compound, symmetry, method, result
AlAsS4, P222, r2SCAN + spin-orbit coupling, valence-band spin splitting Δv 0.00 meV; spin splitting ΔCB 0.00 meV
Ba5P2O2, Fmmm, r2SCAN + spin-orbit coupling, valence-band spin splitting Δv 0.00 meV; valence-band spin-splitting coefficient α 0.00 eV Å; spin splitting ΔCB 0.00 meV; spin-splitting coefficient α for conduction electrons 0.00 eV Å
NaLiSeO₄, "I4̄, No. 82", r2SCAN + spin-orbit coupling, valence-band spin splitting Δv 0.00 meV; spin splitting ΔCB 0.00 meV
Bi₂Te₂BrCl, "P3m1, No. 156", r2SCAN + spin-orbit coupling, valence-band spin splitting Δv 170 meV; spin splitting ΔCB 110 meV; spin-splitting coefficient α for conduction electrons 1.9 eV Å
Tl₂BiInBr₆, "R3, No. 146", r2SCAN + spin-orbit coupling, valence-band spin splitting Δv 29 meV; valence-band spin-splitting coefficient α 0.48 eV Å; spin splitting ΔCB 220 meV; spin-splitting coefficient α for conduction electrons 1.3 eV Å
Fr₂S₂, "Immm, No. 71", r2SCAN + spin-orbit coupling, valence-band spin splitting Δv 0.00 meV; valence-band spin-splitting coefficient α 0.00 eV Å; spin splitting ΔCB 0.00 meV; spin-splitting coefficient α for conduction electrons 0.00 eV Å
KPbBiCl₆, "P3̄1c, No. 163", r2SCAN + spin-orbit coupling, valence-band spin splitting Δv 0.00 meV; valence-band spin-splitting coefficient α 0.00 eV Å; spin splitting ΔCB 0.00 meV; spin-splitting coefficient α for conduction electrons 0.00 eV Å
Tl₂CeF₆, "Immm, No. 71", r2SCAN + spin-orbit coupling, valence-band spin splitting Δv 0.00 meV; valence-band spin-splitting coefficient α 0.00 eV Å; spin splitting ΔCB 0.00 meV; spin-splitting coefficient α for conduction electrons 0.00 eV Å